DFT results

When Bi incorporated on the Ru sublattice (site 2 of 2) in Ru<sub>3</sub>IrO<sub>8</sub> in Cmmm (1 in 6) is calculated with DFT-PBE, the mean density of states in a window of roughly ±0.4 eV centred on E<sub>F</sub> is 0.612 states/eV per atom.
When a (100)-oriented CaBe2Ge2-type LaNi<sub>2</sub>As<sub>2</sub> surface (8.5 Å film) is calculated with DFT-PBE, the WF is 4.0 eV.
We ran DFT-PBEsol on a (110)-oriented L10 NiFe surface (7.1 Å film) and found that its calculated energy band gap is 0.0 eV.
We ran TPSS on NaAlSi in P4/nmm and found that its mean density of states in a window of roughly ±0.4 eV centred on E<sub>F</sub> is 0.138 states/eV per atom.
When K<sub>2</sub>AuAs in Cmcm is calculated with PET-OMAD-S+D3(BJ) (machine-learned potential), the bulk modulus is 28 GPa.
We ran DFT-HSE06 on a (010)-oriented GeSiN<sub>2</sub>O surface in Cm (6.0 Å film) and found that its calculated energy band gap is 3.2 eV.
We ran DFT-PBEsol on a neutral B interstitial defect in hcp iridium in P6<sub>3</sub>/mmc (36-atom cell) and found that its maximum displacement of a host atom from its unrelaxed position is 0.129 Å.
When Li incorporated on the Au sublattice (next to 8 Cu and 4 Pd) in PdAu<sub>2</sub>Cu<sub>5</sub> in P4/mmm (1 in 8) is calculated with DFT (LDA), the mean density of states in a window of roughly ±0.4 eV centred on E<sub>F</sub> is 0.283 states/eV per atom.
We ran DFT-PBE on MnP-type nickel monosilicide and found that its mean density of states in a window of roughly ±0.2 eV centred on E<sub>F</sub> is 0.263 states/eV per atom.
We ran PBE+D3(BJ) on Sn<sub>2</sub>SSe<sub>3</sub> in P2<sub>1</sub>/m and found that its average volume per atom is 25 Å³ per atom.
When a (100)-oriented Ir<sub>3</sub>Rh surface in I4/mmm (5.7 Å film) is calculated with DFT-PBEsol, the mean density of states in a window of roughly ±0.2 eV centred on E<sub>F</sub> is 1.307 states/eV per atom.
We ran r2SCAN+D3(BJ) on an isolated sheet of InTeI in P2<sub>1</sub>/c (1 layer) and found that its cleavage energy is 0.2 J m-2.
When a film with its surfaces parallel to the (001) planes of manganese monoboride (about 8 Å thick, with Cr for the outermost Mn) is calculated with revPBE, the WF is 4.2 eV.
When an isolated sheet of boron arsenide in P-6m2 (2 layers) is calculated with rev-vdW-DF2 (remark: doubtful), the electron affinity is 4.5 eV.
We ran DFT-PBE on a (100)-oriented cristobalite-type germania surface in P4<sub>1</sub>2<sub>1</sub>2 (9.9 Å film) and found that its electron affinity is 5.2 eV.
When a (100)-oriented Pd<sub>2</sub>Ni<sub>3</sub> surface in C2/m (7.3 Å film) is calculated with DFT-PBEsol, the net spin moment is 0.6 μ_B/atom.
When Bi2TiAlO6 in I4mm is calculated with MACE-MPA-0 (machine-learned potential) (remark: doubtful: it relaxed to a cell whose proportions differ from the given one's by over 8%), the average volume per atom is 13 Å³ per atom.
When bulk GaP (F-43m) is measured, the smallest direct gap is 2.88 eV (0 K). We ran DFT-HSE06 on a (110)-oriented zinc-blende gallium(III) phosphide surface in F-43m (9.6 Å film) and found that its calculated minimum direct band gap is 2.341 eV.
When the (100) surface of D022 VAl3 in I4/mmm (9.4 Å film) is calculated with DFT-r2SCAN, the WF is 4.4 eV.
Experimentally, AlAs (F-43m) has an ionisation energy of 6 eV. When a (110)-oriented cubic aluminum arsenide surface (10.1 Å film) is calculated with DFT (LDA), the E<sub>vac</sub> − E<sub>VBM</sub> is 5.5 eV.
We ran DFT-PBE on HfTi<sub>3</sub>Si<sub>2</sub>Ge<sub>2</sub> in Pm and found that its unit cell dimension a is 5.173 Å, its b is 3.683 Å, its lattice parameter c is 7.280 Å and its angle β between the conventional lattice vectors a and c is 110.8 deg.
We ran DFT (LDA) on a (100)-oriented SnSiO<sub>4</sub> surface in Pmn2<sub>1</sub> (7.4 Å film) and found that its electron affinity is 6.2 eV.
When the (100) surface of rammelsbergite (NiAs2) in Pnnm (7.0 Å film) is calculated with DFT-PBE, the surface energy is 1.2 J m-2.
Experimentally, undoped Sb2S3 (stibnite, Pnma) has a band gap of 1.72 eV. When Pb incorporated on the Sb sublattice in antimony sulfide in R-3m (under -0.5% of biaxial strain in the (0001) plane, 12.5% Pb) is calculated with optB88-vdW, the calculated maximum gap around the Fermi energy is 0.279 eV and the calculated occupied-unoccupied gap is 0.000 eV.